First-principles data

## Sr-Pt-Ga compound Sr3Pt4Ga2 in C2/m
r²SCAN results
CIE 1976 lightness: 76
a* (CIELAB colour): 1
CIELAB yellow-blue coordinate b*: 1
C*_ab: 1